Simulation summary

Calculations on CsVCl₆ [F-43m] with r2SCAN yield a total magnetic moment per atom of 0.0 μB/atom.
With r2SCAN, we obtain for CeCuSbF [P4/nmm] a total magnetic moment per atom of 0.0 μB/atom.
Calculations on HfCoH₇ [F-43m] with r2SCAN yield a total magnetic moment per atom of 0.0 μB/atom.
Calculations on CaTi₄N₆ [Pmmm] with the learned potential PET-MAD, at its own relaxed structure and not DFT's yield an equilibrium volume predicted by a machine-learned interatomic potential of 13.19 Å^3/atom, a formation energy from a machine learning potential at its own optimized geometries of -1.588 eV/atom and a MLIP energy above competing phases (MLIP-relaxed structures) of 102 meV per atom.
With r2SCAN, we obtain for ScV6Ge4Sb2 [P6/mmm] a volumetric mass density of 7.03 g/cm3, an E_compound − E_competing phases of 108 meV per atom, a cohesion energy of 4.43 eV/atom and a DOS at EF of 0.74 per eV per atom.
Calculations on V₂WMo₆Zn [R-3m] with PBE yield a mean atomic volume of 15 Å^3/atom.
Calculations on K₂ZnPb [Cmcm] with HSE06 yield a calculated VBM–CBM gap of 0.5 eV.
With r2SCAN+rVV10, we obtain for Cs2NiCl6 [Fm-3m] a volumetric mass density of 3.52 g/cm3, an E_compound − E_competing phases of 3 meV per atom and a cohesion energy of 3.12 eV/atom.
With diffusion Monte Carlo on cohesion (with LDA's fixed nodes), we obtain for cubic aluminium antimonide an atomisation energy per atom calculated with diffusion QMC of 3.35 eV/atom. Experimentally, it has a cohesive energy of 160 kcal/mol, or 3.47 eV per atom (ZnS type, atomization enthalpy at 298 K, thermochemical cycle).
With r2SCAN+rVV10, we obtain for HeAlF₃ [P-62m] an E_form of -3.1 eV/atom.
With r2SCAN, we obtain for Na₂PbCdS₄ [I-4] an E_form of -0.8 eV/atom.
Calculations on Co₄F₁₁ [P1] with r2SCAN+U yield a mean atomic volume of 13 Å^3/atom.
Calculations on Li₂ZnGeS₄ [Pc] with r2SCAN yield a volumetric mass density of 2.90 g/cm3 and a cohesion energy of 3.58 eV/atom. As measured, Li2ZnGeS4 (α, orthorhombic) has a density of 2.922 g/cm³ (X-ray density).
Calculations on SmMnCoSiC [C2/m] (double counting: fixed, kelvin: 600) with PBEsol+DMFT at 600 K with a fixed double counting (remark: 4f levels left out) yield a proportion of states on the magnetic ions at the poorer edge of the DMFT band gap, defined as 0 if the gap is absent or set by a broad band of 0.0 %.
With PBE, we obtain for zircon-type yttrium chromate(V) a maximum local magnetic moment of 0.74 μ_B, a saturation magnetization of 0.14 T, a spin polarization ratio at the Fermi energy (absolute value) of 100 % and an energy of the lowest non-ferromagnetic order relative to the ferromagnetic state of 13 meV per magnetic atom.
With r2SCAN, we obtain for KMn₃O₆ [C2/m] an E_form of -2.1 eV/atom.